1. Ta2Nb2V2C5N [Pm]: PET-OMat-S (machine-learned potential) Hill shear modulus 104.0 GPa, VRH-averaged elastic modulus E 274.1 GPa, frequency of the highest optical mode at Γ in the computed cell 735.0 1/cm, alloy formation enthalpy from the P-6 parent compounds TaNbVN3 and TaNbVC3 -9.773 meV per atom
2. Sc4InAlGa2N8 [P2/m]: PET-OMAD-S (machine-learned potential) Hill shear modulus 129.9 GPa, VRH-averaged elastic modulus E 314.3 GPa, frequency of the highest optical mode at Γ in the computed cell 679.9 1/cm
3. Zn2SnSiN4 [Pc]: PET-OMat-S+D3(BJ) (machine-learned potential) Hill shear modulus 84.80 GPa, VRH-averaged elastic modulus E 216.9 GPa, ν_VRH 0.279
4. Ge7Si3 [R3m]: GFN1-xTB (tight binding) Hill shear modulus 37.95 GPa, VRH-averaged elastic modulus E 97.27 GPa, c11 129.9 GPa, c12 49.75 GPa, c13 43.24 GPa
5. Sn3PbSe3S [P4/mmm]: vdW-DF2 Hill shear modulus 23.24 GPa, VRH-averaged elastic modulus E 58.20 GPa, ν_VRH 0.252, polycrystalline longitudinal sound velocity 3.587 km/s, isotropic aggregate VS 2.065 km/s, Debye temperature ΘD from the average sound velocity 215.7 K
6. HfZrTi2Si4Ge4 [P2]: PET-OMat-S (machine-learned potential) Hill shear modulus 82.06 GPa, VRH-averaged elastic modulus E 200.0 GPa, frequency of the highest optical mode at Γ in the computed cell 359.0 1/cm, alloy formation enthalpy from the P2 parent compounds ZrTiSi2Ge2 and HfTiSi2Ge2 -1.374 meV per atom, ν_VRH 0.218, polycrystalline longitudinal sound velocity 5.913 km/s
7. AgInSe2 [P3m1]: MACE-MPA-0 (machine-learned potential) Hill shear modulus 8.49 GPa, VRH-averaged elastic modulus E 23.80 GPa, c11 53.17 GPa, c12 38.35 GPa, c13 29.04 GPa, c33 66.55 GPa
8. In4GaAlAs2P4 [Cm]: PET-OMAD-S (machine-learned potential) Hill shear modulus 31.77 GPa, VRH-averaged elastic modulus E 82.04 GPa, frequency of the highest optical mode at Γ in the computed cell 391.7 1/cm, alloy formation enthalpy from the Cm parent compounds In4GaAlAs6 and In4GaAlP6 5.803 meV per atom, ν_VRH 0.291, hardness (Vickers, empirical estimate) 4.797 GPa
9. Mn6MgInC2 [Fm-3m]: r²SCAN (remark: doubtful) Hill shear modulus 84.93 GPa, VRH-averaged elastic modulus E 200.7 GPa, alloy formation enthalpy from the Pm-3m parent compounds Mn3InC and Mn3MgC -10.62 meV per atom, ν_VRH 0.182, polycrystalline longitudinal sound velocity 6.006 km/s, isotropic aggregate VS 3.745 km/s
10. zinc silicon nitride (ZnSiN2) [P3m1]: r²SCAN+D3(BJ)-ATM Hill shear modulus 102.8 GPa, VRH-averaged elastic modulus E 261.8 GPa, c11 345.1 GPa, c12 128.5 GPa, c13 91.32 GPa, c33 420.1 GPa
11. Sn3Si5 [P-43m]: SevenNet-l3i5 (machine-learned potential) Hill shear modulus 27.44 GPa, VRH-averaged elastic modulus E 70.15 GPa, frequency of the highest optical mode at Γ in the computed cell 396.3 1/cm, enthalpy of mixing ΔH_mix with respect to pure Fd-3m silicon and Fd-3m tin 170.5 meV per atom
12. MgCdHgZnTe4 [I-4]: PBE+D3(BJ) Hill shear modulus 10.46 GPa, VRH-averaged elastic modulus E 28.84 GPa, c11 48.56 GPa, c12 36.46 GPa, c13 34.34 GPa, c33 47.89 GPa
13. Cu2Ag2SO [Cmm2]: MACE-MPA-0 (machine-learned potential) Hill shear modulus 4.09 GPa, VRH-averaged elastic modulus E 12.00 GPa, frequency of the highest optical mode at Γ in the computed cell 512.6 1/cm, ν_VRH 0.467, polycrystalline longitudinal sound velocity 3.432 km/s, isotropic aggregate VS 0.856 km/s
14. Zr6GaTe2 [P-62m]: PET-OMat-S (machine-learned potential) Hill shear modulus 46.65 GPa, VRH-averaged elastic modulus E 122.3 GPa, c11 171.5 GPa, c12 85.21 GPa, c13 77.34 GPa, c33 150.9 GPa
15. InGa5AsSb5 [Cm]: PET-OMat-S (machine-learned potential) Hill shear modulus 26.53 GPa, VRH-averaged elastic modulus E 66.18 GPa, frequency of the highest optical mode at Γ in the computed cell 222.8 1/cm, alloy formation enthalpy from the Cm parent compounds Ga6AsSb5 and In6AsSb5 7.503 meV per atom, ν_VRH 0.247, hardness (Vickers, empirical estimate) 4.006 GPa
16. B2 LiMg: MACE-MPA-0 (machine-learned potential) Hill shear modulus 15.20 GPa, VRH-averaged elastic modulus E 37.70 GPa, c11 32.36 GPa, c12 20.12 GPa, c44 27.48 GPa, ν_VRH 0.240
17. In4GaAs3Sb2 [Cm]: MACE-MPA-0 (machine-learned potential) Hill shear modulus 19.72 GPa, VRH-averaged elastic modulus E 51.79 GPa, frequency of the highest optical mode at Γ in the computed cell 211.3 1/cm, alloy formation enthalpy from the Cm parent compounds In5As3Sb2 and Ga5As3Sb2 9.738 meV per atom
18. ScInGaN3 [P3m1]: MACE-MPA-0 (machine-learned potential) Hill shear modulus 87.24 GPa, VRH-averaged elastic modulus E 226.5 GPa, c11 339.7 GPa, c12 135.2 GPa, c13 94.50 GPa, c33 356.8 GPa
19. Al5InAs2P4 [P1]: GFN1-xTB (tight binding) Hill shear modulus 30.23 GPa, VRH-averaged elastic modulus E 78.82 GPa, frequency of the highest optical mode at Γ in the computed cell 407.7 1/cm, alloy formation enthalpy from the Cm parent compounds Al5InP6 and Al5InAs6 -23.87 meV per atom
20. SnPbO2 [P4mm]: PBE+D3(BJ) Hill shear modulus 20.57 GPa, VRH-averaged elastic modulus E 52.31 GPa, alloy formation enthalpy from the P4/nmm parent compounds PbO and SnO -14.88 meV per atom
21. Bi2Sb2SSe5 [Pm]: PET-OMAD-S+D3(BJ) (machine-learned potential) Hill shear modulus 21.47 GPa, VRH-averaged elastic modulus E 55.56 GPa, frequency of the highest optical mode at Γ in the computed cell 238.4 1/cm
22. Pb3Sn3S3Te2Se [Cm]: SevenNet-0 (machine-learned potential) Hill shear modulus 10.27 GPa, VRH-averaged elastic modulus E 27.67 GPa, frequency of the highest optical mode at Γ in the computed cell 167.4 1/cm, alloy formation enthalpy from the R3m parent compounds PbSnSSe and PbSnSTe 2.248 meV per atom, ν_VRH 0.347, polycrystalline longitudinal sound velocity 2.565 km/s
23. In6Se5S [Cm]: SevenNet-l3i5+D3(BJ) (machine-learned potential) Hill shear modulus 12.03 GPa, VRH-averaged elastic modulus E 31.66 GPa, ν_VRH 0.316
24. Mg3SeO6 [R-3]: MACE-MPA-0 (machine-learned potential) Hill shear modulus 75.05 GPa, VRH-averaged elastic modulus E 189.5 GPa, c11 244.4 GPa, c12 83.49 GPa, c13 80.54 GPa, c33 221.5 GPa